K6PdPt2 (Immm, #71), no spin
functional: DFT (PBE)
density: 3.51 g cm⁻³
cohesive energy per atom: 2.19 eV per atom

TaBO4 (I41/a)
functional: r2SCAN meta-GGA
density: 8.71 g cm⁻³
energy relative to the most stable decomposition products: 208 meV/atom
cohesive energy per atom: 6.97 eV per atom
expt.: TaBO4 (behierite, I41/amd): density = 7.86 g/cm³